Computed values

P replacing Si (site 4 of 13) in triclinic Ge₃Si₁₃ (space group P1) (1/26 substitution) was studied in r2SCAN, where its substitution energy equals 0.29 eV.
Within optB88-vdW, Sb replacing S in trigonal Pb₃S₂Se (space group P3̄m1) (1/8 substitution) (remark: doubtful) is found to have a substitution energy of 2.35 eV.